First-principles data

1. pair of neutral Se and Mo atoms in vacuum, lowest-energy electronic state found: scalar-relativistic r²SCAN E(HOMO) at a distance of 0.7 Å -3.84 eV, E(HOMO) at a distance of 0.8 Å -3.79 eV, E(HOMO) at a distance of 0.9 Å -3.77 eV, E(HOMO) at a distance of 1 Å -3.77 eV, E(HOMO) at a distance of 1.1 Å -3.60 eV, E(HOMO) at a distance of 1.2 Å -3.36 eV
2. the reaction cyclo[CCHCHCHCH]* → cyclo[CCCHCHCH]* + H* on Ni-terminated δ-Ni2Si(100) (axes b < a < c): r²SCAN+rVV10//rev-vdW-DF2 (remark: the same calculation in rev-vdW-DF2 missed its lab check) reaction barrier measured from the adsorbed reactant 0.83 eV
3. initially clean Ru(0001) surface with Cl at a coverage of 1.3 × 10¹⁴ cm⁻², recoil ejection of Cl from the surface, 4.048 eV Cl recoil perpendicular to and away from the surface, outermost site, 3 Cl–Ru surface bonds, cell area 0.76 nm², 0 K, one run: r²SCAN molecular dynamics atomic-sphere-projected spin magnetic moment of the chlorine at 12.99 fs into the trajectory 0.00 Bohr magnetons, atomic-sphere-projected spin magnetic moment of the chlorine at 24.35 fs into the trajectory 0.00 Bohr magnetons, atomic-sphere-projected spin magnetic moment of the chlorine at 40.87 fs into the trajectory 0.00 Bohr magnetons, atomic-sphere-projected spin magnetic moment of the chlorine at 62 fs into the trajectory 0.00 Bohr magnetons, atomic-sphere-projected spin magnetic moment of the chlorine at 83.69 fs into the trajectory 0.34 Bohr magnetons
4. NH2/NH-terminated β-Si3N4(0001) (6.0 NH2 nm⁻², 6.0 NH nm⁻²), band of the antisymmetric N-H stretch of weakly hydrogen-bonded NH2 bonded to Si (2 modes per cell) at the reacting site after the step N-H* + Si(nPr)Cl3 → N-Si(nPr)Cl2* + HCl, simulation cell of 1.5 nm²: DFT (PBEsol) (remark: such values missed their lab check in r2SCAN+rVV10; the product may have lower forms) harmonic vibrational frequency (intensity-weighted average) 3489 cm^-1
5. dried a-SiO2 with strained, exposed Si atoms and 1.4 free OH groups per nm², surface Si atom (bonded to 4 O, and to S of the adsorbate; 1.5 Å below the adsorbate-free surface's top heavy atom) beside intact adsorbed PhSH, adsorbate coverage of 0.69 per nm²: r²SCAN+rVV10 (remark: one small patch, and a learned potential made the glass; the surface is metastable, as it has a lower form) shortest Si-O bond distance 1.68 Å, length of the longest silicon–oxygen bond 1.73 Å, d(Si–S_ads) 2.35 Å
6. zinc-blende BP in F-43m, Cr on B's site, charge +1, 2 unpaired electrons, no free-carrier scattering, 1e20 defects/cm³: r²SCAN + T-matrix and Boltzmann transport (remark: this method missed its lab check on dopants that give free carriers; leaves out scattering by the defect's spin or reorientation) mode-averaged phonon scattering rate at 1.5 THz due solely to defect-induced mass disorder 0.065 ns⁻¹, mode-averaged phonon scattering rate at 2 THz due solely to defect-induced mass disorder 0.22 ns⁻¹, mode-averaged phonon scattering rate at 3 THz due solely to defect-induced mass disorder 1.4 ns⁻¹, mode-averaged phonon scattering rate at 4 THz due solely to defect-induced mass disorder 6.8 ns⁻¹, mode-averaged phonon scattering rate at 6 THz due solely to defect-induced mass disorder 130 ns⁻¹, mode-averaged phonon scattering rate at 8 THz due solely to defect-induced mass disorder 82 ns⁻¹
7. rock salt GaN with Mg on 4.17% of the cation sites and O on 4.17% of the anion sites, stress-free, one quasi-random Ga46Mg2N46O2 cell: r²SCAN+rVV10 effective coordination of Ga atoms 6.0, mean bond length at Ga sites 2.103 Å, effective coordination of Mg atoms 6.0, mean bond length at Mg sites 2.160 Å, effective coordination of O atoms 6.0, mean bond length at O sites 2.157 Å
8. amorphous HfO2 surface at a coverage of 6.7 OH per nm², C atom (in C3H7Cl2Si; bonded to 2 H and 2 C) of reacted Si(nPr)Cl3 (split into C3H7Cl2Si (on O) and Cl (on Hf)), adsorbate coverage of 0.84 per nm²: r²SCAN ΔSCF on r²SCAN+rVV10 geometries (remark: its lab check passed, but had no case like this; one small patch, and a learned potential made the glass; other products may be lower) C 1s XPS binding energy referred to the vacuum level of the surface before adsorption and calibrated to a single measured peak 289.55 eV
9. chlorine-on-oxygen substitutional defect in In2O3 (amorphous): HISS (remark: a learned potential made the glass; not checked against measurements; the sites that gave a value needn't be typical) standard deviation over sites of the reaction energy for filling the O vacancy from ½Cl2 (charge 0 when empty, +1 when filled, Fermi level at the CBM) 0.33 eV, standard deviation over sites of the reaction energy for filling the O vacancy from ½Cl2 (charge +2 when empty, +1 when filled, Fermi level at the CBM) 0.25 eV
10. InGaZnO4 (amorphous), O atom (bonded to 1 In, 1 Ga and 2 Zn; to 1 In, 1 Ga and 1 Zn without the defect; 2.51 Å from the defect) at an O vacancy holding one H (charge -1; as H on metal; the missing O was bonded to 3 In and 1 Zn; nearest metals In at 2.1 Å, Zn at 2.3 Å, In at 2.5 Å, In at 2.8 Å and Ga at 3.0 Å): HSE06 on r²SCAN geometries (remark: such values missed their lab check; a learned potential made the glass; it may ionize in a larger cell; metals trap two of the electrons, and in HSE06 such forms are almost never as stable as charge +1; includes a lasting rearrangement of the glass) C_Q (e²qQ/h) of ¹⁷O 3.11 MHz
11. O interstitial in 2:1:2 (In:Ga:Zn) amorphous In-Ga-Zn oxide, at a site where it rests at charge 0 as a peroxide ion, with O bonded to Ga at 1.88 Å, Zn at 2.01 Å, and O bonded to In at 2.12 Å, Zn at 2.16 Å, In at 2.50 Å: DFT (r2SCAN) (remark: a learned potential made the glass; not checked against measurements, and a related check on crystals missed; the RPA puts such levels lower in energy; one site in one model) trap depth E_c − E_t (2−/0) 0.71 eV
12. adsorbed ruthenium cluster of 2 atoms on clean α-MoO3(010), most stable configuration found, no reaction with the surface: r²SCAN+rVV10 (remark: this method missed its lab check) binding energy per atom relative to isolated adatoms (positive = bound) 0.56 eV, energy to remove one atom from the cluster as an isolated adatom 1.12 eV, formation energy per atom with respect to bulk metal 2.32 eV, E_b = (E_slab + n E_atom − E_cluster/slab)/n 4.35 eV
13. amorphous In-Ga oxide (In:Ga = 1:2), Ga atom (bonded to 4 O; to 5 O without the defect; 3.63 Å from the defect) at interstitial H (charge +1; as a hydroxyl; nearest metals Ga at 2.5 Å, Ga at 2.6 Å, In at 2.7 Å, Ga at 2.7 Å and In at 2.9 Å): LAK on r²SCAN geometries (remark: such values missed their lab check; a learned potential made the glass; includes a lasting rearrangement of the glass) nuclear quadrupole coupling constant C_Q of ⁷¹Ga -9.8 MHz
14. O interstitial in 5:1:6 (In:Ga:Zn) amorphous In-Ga-Zn oxide, at a site where it rests at charge 0 as a peroxide ion, with O bonded to Zn at 2.00 Å, In at 2.18 Å, and O bonded to Zn at 2.05 Å, In at 2.20 Å, In at 2.34 Å: DD-PBE0 (remark: a learned potential made the glass; not checked against measurements, and a related check on crystals missed; a single hole may be bound too weakly; one site in one model; includes a lasting rearrangement of the glass) defect correlation energy U_eff -0.70 eV
15. polar Pca2₁ phase of HfO2 with 6.25 cat.% Sc and compensating vacancies on 1.56% of O sites, (001) film, +1% biaxial strain, Hf30Sc2O63 SQS cell, single domain, axis 1 = long axis, axis 3 ∥ P (fluorite reference): r²SCAN+rVV10 (remark: not checked against measurements) elastic stiffness C11 348 GPa, elastic stiffness C22 394 GPa, elastic stiffness C33 387 GPa, elastic stiffness C23 123 GPa, elastic stiffness C13 102 GPa, elastic stiffness C12 125 GPa
16. bare cobalt(0001), reaction EtOH → OEt* + H* (by O-H scission; EtOH = ethanol), supercell area of 0.84 nm²: r²SCAN+rVV10 (remark: this method missed its lab check on barriers) reaction barrier from the adsorbed state 0.93 eV, E_TS relative to the separated reactants 0.15 eV